{"compound": "Ge3S2I2", "space_group": "C2/m", "method": "HSE06", "remark": "doubtful: it includes the strain energy of another functional's geometry", "E_f [eV/atom]": -0.25}
{"compound": "SrGeV2O8", "space_group": "C2/m", "method": "r²SCAN", "E_f [eV/atom]": -2.61}
{"compound": "Al2Zr3Hf3C2", "space_group": "Cm", "method": "PET-OMat-S (machine-learned potential)", "E_f [eV/atom]": -0.63}
{"compound": "In2Mg2Sr2Ba", "space_group": "R-3m", "method": "PET-MAD-S 1.6 (machine-learned potential)", "E_f [eV/atom]": -0.36}
{"compound": "Ru2Y5O12", "space_group": "C2/m", "method": "r²SCAN", "remark": "doubtful: it includes the strain energy of another functional's geometry", "E_f [eV/atom]": -3.07}
{"compound": "ZnMo2", "space_group": "P-3m1", "method": "HSE06", "remark": "doubtful: it includes the strain energy of another functional's geometry", "E_f [eV/atom]": 0.08}
{"compound": "MoTiV2O8", "space_group": "Cmm2", "method": "r2SCAN+rVV10", "E_f [eV/atom]": -2.71}
{"compound": "GaAlNb6C2", "space_group": "Amm2", "method": "WC", "remark": "doubtful: it includes the strain energy of another functional's geometry", "E_f [eV/atom]": -0.52}
{"compound": "SnZr8", "space_group": "I4/mmm", "method": "MACE-MPA-0 (machine-learned potential)", "E_f [eV/atom]": -0.14}
{"compound": "Mn2CdBr6", "space_group": "P-31m", "system": "free-standing 2D crystal, 1L nanosheet", "method": "BEEF-vdW", "remark": "doubtful: it includes the strain energy of another functional's geometry", "E_f [eV/atom]": -1.00}
{"compound": "Ga6P2As3Sb", "space_group": "Cm", "method": "MACE-MPA-0 (machine-learned potential)", "E_f [eV/atom]": -0.33}
{"compound": "Y6As5Bi", "space_group": "C2/m", "method": "r2SCAN+SOC", "remark": "doubtful: it includes the strain energy of another functional's geometry", "E_f [eV/atom]": -1.70}
{"compound": "Al2AgCo", "space_group": "P-3m1", "method": "PET-OMat-S (machine-learned potential)", "E_f [eV/atom]": -0.19}
{"compound": "CoZr2Ge", "space_group": "P21/m", "method": "PBEsol", "E_f [eV/atom]": -0.66}
{"compound": "Co10CrTi", "space_group": "P1", "method": "OFR2", "remark": "doubtful: it includes the strain energy of another functional's geometry", "E_f [eV/atom]": 0.01}
{"compound": "ZnHg3MgTe5", "space_group": "R3m", "method": "PBEsol", "E_f [eV/atom]": -0.32}